Simulation summary

compound & symmetry & functional & N(EF) [per eV per atom] \\
\hline
Zn2PtIrCo2Ti2 & No. 115 & r²SCAN & 0.31 \\
Cu2PtPd3 & No. 65 & r²SCAN & 1.02 \\
AgDySb2 & No. 129 & r²SCAN & 0.28 \\
IrRu4Sc5 & No. 123 & r²SCAN & 0.59 \\
Au5RhMg2 & No. 55 & r²SCAN & 0.21 \\
Cu3Ru4O12 & Im-3 & r2SCAN+U & 0.25 \\
InAg4Sb & No. 216 & r²SCAN & 0.32 \\
La4SnPS2 & P2/m & r2SCAN+rVV10 & 0.35 \\
ErH3 & Fm-3m & r²SCAN & 0.063 \\
AuPt2B & No. 160 & r²SCAN & 0.28 \\
In3CuRh2Mg3 & No. 189 & r²SCAN & 0.37 \\
PtNi9V2 & No. 123 & r²SCAN & 0.49 \\
Sc6Co2Ga & Immm & r²SCAN & 0.81 \\
BiSb (bismuth antimonide) & No. 10 & r2SCAN+rVV10 & 0.078 \\
Co2P & Pm & r²SCAN & 0.16 \\
GaPd2Tb & No. 62 & r²SCAN & 0.52 \\